First-principles data

Formula; Symmetry; System; Functional; Remark; Result
SnSeO5; C2/c; at 6 GPa; LAK; -; "absorption edge at α = 10 μm⁻¹ 4.566 eV; optical reflectivity at a wavelength of 589 nm 9.451 %; refractive index n (λ = 589 nm) 1.888; imaginary refractive index (589 nm) 0.000; refractive index n (λ = 193 nm) 2.043; imaginary refractive index (193 nm) 0.428"
NiPdTi₂; Pm, no. 6; -; EAM (force field); "doubtful; without LO-TO splitting"; highest phonon wavenumber at q = 0 (without LO–TO splitting) 280 1/cm